intermetallic HfAuZn [#194] / r2SCAN / unsigned quadrupole coupling constant (QCC) of Au 420 MHz / highest pure quadrupole resonance frequency of gold 210 MHz
cerium tantalum vanadium oxide CeTa2VO8 [#12] / HSE06 / calculated smallest direct gap 1.46 eV
copper zinc indium sulfide Cu2ZnIn2S5 [#8], neutral missing indium atom (VIn), lattice site 2a (0.8 0 0.82), μ_In at the In-rich limit / r2SCAN (remark: ends as Cu on In's site beside a vacancy of Cu) / defect formation energy 1.41 eV
melt-quenched amorphous Ni0.67Si0.19Ir0.14 / r2SCAN (remark: a learned potential made the glass) / Young's modulus E 130.171 GPa
GeMnO6Pt [#163] / r²SCAN+U / bulk modulus B 184 GPa
strontium palladium tungsten oxide SrPdWO6 [#149] / r2SCAN / u_rms,∥c(Sr, 298 K) 0.079 angstrom / rms vibrational amplitude of strontium in a direction perpendicular to c at 298 K 0.100 angstrom / u_rms,∥c(Pd, 298 K) 0.079 angstrom / rms vibrational amplitude of palladium in a direction perpendicular to c at 298 K 0.064 angstrom / u_rms,∥c(W, 298 K) 0.085 angstrom / rms vibrational amplitude of tungsten in a direction perpendicular to c at 298 K 0.067 angstrom
AgAu4Zn2 [I4/mmm] / r2SCAN / principal EFG component V_zz at the Au site 19.5 ×10²¹ V/m² / η_Q(Au) 0.62 / unsigned quadrupole coupling constant (QCC) of Au 258 MHz / highest pure quadrupole resonance frequency of gold 137 MHz
marcasite-type As2Os / r2SCAN / principal EFG component V_zz at the Os site 37.0 ×10²¹ V/m² / η_Q(Os) 0.56 / unsigned quadrupole coupling constant (QCC) of Os 769 MHz / highest pure quadrupole resonance frequency of osmium 404 MHz
Ga2O3(100) [C2/m] on top of Zn2SnO4(001) [Imma] [spinel (100)] / r²SCAN+rVV10 / interfacial work of separation 2.06 J/m^2 / interfacial dipole energy 0.46 eV
La12MgCo6 [Im-3] / r²SCAN+SOC / m_orb(La) for M ∥ b -0.012 Bohr magnetons
1L-SnS/1L-BiTeI / HSE06 with a spin-orbit shift (remark: unreliable, as it has next to no gap) / calculated band gap E_g of BiTeI 0.974 eV / calculated band gap E_g of SnS 2.126 eV
Ga(001) [Cmce]/Bi2Se3O10(110) [C2/c] / r²SCAN+rVV10 with HSE06 band edges (remark: this method failed a lab check: a barrier's change between two metals on one substrate) / φ_Bn 0.90 eV
hexagonal antiperovskite Ba3NSb, sulfur replacing nitrogen (SN), optimal growth conditions for forming the defect / r²SCAN+rVV10 with HSE06 band edges (remark: further charges may be stable) / E_f(q = +1, E_F = E_VBM) -0.29 eV / E_f(q = 0, E_F = E_VBM) 1.14 eV
mercury cadmium oxide HgCd2O3 [#44] / HSE06+SOC / S_undoped(300 K) with DOS scattering -401 μV K⁻¹ / S_undoped(600 K) with DOS scattering -174 μV K⁻¹ / S_undoped(900 K) with DOS scattering -112 μV K⁻¹
ordered Hg0.25Cd0.75Cl2 [#166], manganese replacing cadmium (MnCd) / r²SCAN+rVV10 with HSE06 band edges / ε(2+/+) − E_v 0.36 eV / E_c − ε(2+/+) 3.42 eV / ε(+/0) − E_v 1.16 eV / E_c − ε(+/0) 2.62 eV
H2KO6P2V [#36] / r²SCAN+U / rms vibrational amplitude of H in the a direction at 298 K 0.176 angstrom / u_rms(H) along b at 298 K 0.177 angstrom / u_rms,∥c(H, 298 K) 0.121 angstrom / rms vibrational amplitude of P in the a direction at 298 K 0.075 angstrom / u_rms(P) along b at 298 K 0.077 angstrom / u_rms,∥c(P, 298 K) 0.092 angstrom
hafnium rhodium iridium boride HfRh2IrB [#123] / r2SCAN / principal EFG component V_zz at the Ir site -17.6 ×10²¹ V/m² / η_Q(Ir) 0.00 / unsigned quadrupole coupling constant (QCC) of Ir 348 MHz / highest pure quadrupole resonance frequency of iridium 174 MHz / principal EFG component V_zz at the B site -0.28 ×10²¹ V/m²
cesium hexabromotungstate(IV) [#225] / r²SCAN+U+rVV10 shifted to the HSE06 gap / absorption threshold for vertical transitions at α = 10 μm⁻¹ 3.41 eV
potassium mercury plutonium oxide K2HgPu3O12 [#2] / r2SCAN / magnetization M 0.11 μ_B/atom
2H-gallium(III) phosphide, manganese replacing gallium (MnGa), optimal growth conditions for forming the defect / r²SCAN with HSE06 band edges / formation energy with the Fermi level at midgap 0.54 eV
Ba4IrAuBr2 [P2/m] / r²SCAN+rVV10 / principal EFG component V_zz at the Ir site -6.04 ×10²¹ V/m² / η_Q(Ir) 0.41 / unsigned quadrupole coupling constant (QCC) of Ir 119 MHz / highest pure quadrupole resonance frequency of iridium 61.3 MHz / principal EFG component V_zz at the Au site 13.0 ×10²¹ V/m² / η_Q(Au) 0.99
neptunium pentafluoride [#87] / r²SCAN+rVV10 / mean Bader charge on neptunium atoms 3.04 e / mean Bader charge on fluorine atoms -0.61 e
beta-Ga2O3 [C2/m], vacancy of O next to a vacancy of O / r2SCAN (remark: v_O–v_O(+4) is lower with its parts further apart) / metastable ε(4+/3+) − E_v 1.45 eV
intermetallic Rh4IrGa5 [#123], 193Ir nuclear gamma resonance (NGR) spectrum / r2SCAN / Ir quadrupole splitting -0.14 mm/s / principal EFG component V_zz at the Ir site -0.91 ×10²¹ V/m² / η_Q(Ir) 0.00